[PET-OMat-S (machine-learned potential)] ordered In₀.₈₇₅Al₀.₁₂₅N in #111: ΔH_f = -0.13 eV per atom
[r²SCAN] ZrTa₂NbN₄ in #65 (remark: doubtful: the cell may not be fully relaxed): unit-cell parameter a = 6.264 Å, b-axis lattice constant = 8.885 Å, c-axis length = 3.160 Å